Formula, Symmetry, Functional, Remark, Mixing energy relative to Hf2SnSiO8 and Hf2SnGeO8 in the I-4m2 structure [meV atom⁻¹]
tetragonal Hf4Sn2SiGeO16, "P-4m2, No. 115", PBE, doubtful: it includes the strain energy of another functional's geometry, 1.162